Crystal & Symmetry & Theory & Formation energy per atom [eV/atom] & experimental value \\
\hline
BaCdGa$_{4}$O$_{8}$ & Imm2, #44 & r2SCANh & -2.16 & - \\
monoclinic praseodymium dititanate & - & DFT (r2SCAN) & -3.57 & - \\
Zn$_{3}$PBr$_{3}$ & Pm, #6 & HSEsol & -0.77 & - \\
Li5BiS4 & P2/m & r2SCAN+D4 & -1.23 & - \\
CaMgHg & Pnma, #62 & DFT (r2SCAN) & -0.45 & - \\
LaTb$_{2}$Se$_{4}$ & Cmcm, #63 & r2SCAN+rVV10 & -2.25 & - \\
CuSbS & Pnma, #62 & hybrid DFT (HSE06) & -0.23 & - \\
Hf6C & R-3 & DFT (r2SCAN) & -0.28 & - \\
rock-salt scandium(III) nitride & Fm$\bar{3}$m, #225 & r2SCAN+rVV10 & -2.26 & formation enthalpy = -297.9 kJ/mol (NaCl type, 298 K) \\
Ta$_{4}$SeS & P4mm, #99 & r2SCAN+rVV10 & -0.61 & - \\
ErNbN$_{2}$ & P6$_{3}$/mmc, #194 & r2SCAN+rVV10 & -1.84 & - \\
SmNbB4 & Cmmm & DFT (r2SCAN) & -0.64 & - \\
HgBeSe$_{2}$ & I$\bar{4}$2d, #122 & r2SCAN+rVV10 & -0.57 & - \\
InGeSe$_{3}$ & P$\bar{3}$1m, #162 & hybrid DFT (HSE06) & -0.49 & - \\
stannite Cu$_{2}$HgSiTe$_{4}$ & - & hybrid DFT (HSE06) & -0.24 & - \\
Al2VO5 & C2/c & r2SCAN+U & -3.01 & - \\
HgP & Pa$\bar{3}$, #205 & DFT (r2SCAN) & 0.07 & - \\
Th2N2Se & P-3m1 & DFT (r2SCAN) & -2.20 & - \\
SnAs4O12 & Pbcn & DFT (r2SCAN) & -1.31 & - \\
Cd$_{2}$Zn$_{2}$TeSe$_{3}$ & C2, #5 & r2SCAN+rVV10 & -0.70 & - \\
Sc4GeS3 & R-3m & DFT (r2SCAN) & -1.82 & - \\
BaCaSn$_{2}$ & Cmcm, #63 & DFT (r2SCAN) & -0.76 & - \\
Cd$_{3}$TeSe$_{2}$ & Fdd2, #43 & r2SCAN+rVV10 & -0.65 & - \\
Ti$_{2}$ON & R$\bar{3}$m, #166 & DFT (r2SCAN) & -2.33 & - \\